Calculated properties

HSE06 gives orthorhombic AlPt$_{4}$Ti (space group Cmmm, no. 65) an atomic volume of 15.0 Å^3/atom.
r2SCAN+D3(BJ) predicts that monoclinic AlGaHgTe$_{2}$Se$_{2}$ (space group C2, no. 5) has a formation energy of -0.55 eV/atom.
r2SCAN+SOC gives orthorhombic WNb$_{2}$ZrP$_{4}$ (space group Pmm2, no. 25) an atomic volume of 16.2 Å^3/atom.
PBEsol predicts that trigonal GaIn$_{2}$N$_{2}$As (space group P3m1, no. 156) has a formation energy of -0.04 eV/atom.
PBEsol gives rhombohedral In$_{3}$ScS$_{6}$ (space group R3, no. 146) a formation energy of -0.91 eV/atom.
r2SCAN predicts that trigonal Zn$_{5}$CdS$_{4}$Se$_{2}$ (space group P3m1, no. 156) has a formation energy of -0.90 eV/atom.
PET-OMat-S (machine-learned potential) gives cubic Fe$_{3}$Mn (space group Pm$\bar{3}$m, no. 221) a B$_{0}$ of 51 GPa.
GFN1-xTB (tight binding) gives GeSiC2 (space group R3m) (at 20 GPa) a calculated energy gap of 0.59 eV.